Simulation summary

zinc-blende BAs, Zr substituting for B (Zr_B) by HSE (remark: this method missed its lab check on levels) -> ZPL energy for hole capture by the 0 charge state 1.29 eV, Franck–Condon shift for hole capture at charge 0 0.24 eV, ⟨ħω⟩ (h⁺ capture, initial q = 0) 31 meV, Huang–Rhys factor S (lower bound, hole capture, q = 0) 7.6, classical activation barrier to radiationless hole capture at a centre of charge 0 1.14 eV, PL band maximum ħω_max for radiative capture of a VBM hole in charge state 0 1.05 eV